In₂Al₃As₅ [R3m] | DFT-PBEsol | S-wave velocity of the polycrystalline material 2.704 km/s | elastic-constant Debye temperature TD 307.0 K